Calculated properties

Crystal, Case, Functional, Remark, A_iso(¹¹⁵In) [MHz], ¹¹⁵In anisotropic HF coupling A_aniso (A∥ = A_iso + 2A_aniso) [MHz]
c-In2O3, "Ga_In-N_O, charge +2, spin 1/2, on the In site with 6 O at a mean 2.19 Å, about C1 symmetry, nucleus: In with 6 O at 2.13 to 2.34 Å, 3.32 Å from the atom with the most spin", r²SCAN on HSE06 geometries, the isotropic part lacks core polarization, 96.1, 7.94